First-principles data

formula & space group & functional & remark & formation enthalpy [eV atom⁻¹] \\
\hline
cubic Al$_2$ScZn & F$\bar{4}$3m & r²SCAN & - & -0.16 \\
trigonal BePb$_2$SSe$_2$ & P$\bar{3}$m1 & TM & - & -0.39 \\
orthorhombic VMoIrAu & Pmmm & HSE06 & - & -0.09 \\
cubic Fr$_2$MoAuI$_6$ & Fm$\bar{3}$m & r²SCAN & - & -0.94 \\
Ag$_{2}$BeO$_{4}$Sn & #82 & MACE-MPA-0 (machine-learned potential) & - & -1.33 \\
orthorhombic Ti$_2$IrSi$_2$ & Immm & GGA-PBEsol & - & -0.87 \\
Ta4AuC2S & P-6m2 & BLYP & doubtful: it includes the strain energy of another functional's geometry & -0.59 \\
trigonal CaZn$_5$S$_4$Te$_2$ & P3m1 & r2SCAN+SOC & doubtful: it includes the strain energy of another functional's geometry & -0.88 \\